DFT results

PET-OMat-S (machine-learned potential) gives Cd6S3Se2Te (space group No. 157) a Voigt–Reuss–Hill shear modulus of 15.24 GPa, a VRH-averaged elastic modulus E of 41.19 GPa, a C11 of 67.61 GPa, a C12 of 38.25 GPa, a C13 of 31.47 GPa and a C33 of 77.26 GPa. PET-OMat-S (machine-learned potential) predicts that Hf6Nb2VIn3 (space group Cmmm) has a Voigt–Reuss–Hill shear modulus of 40.65 GPa, a VRH-averaged elastic modulus E of 108.1 GPa, a polycrystalline Poisson's ratio ν (Hill average) of 0.330, a longitudinal wave velocity of the polycrystalline aggregate of 3.818 km/s, an isotropic aggregate V_S of 1.923 km/s and a Debye temperature derived from elastic moduli of 233.4 K.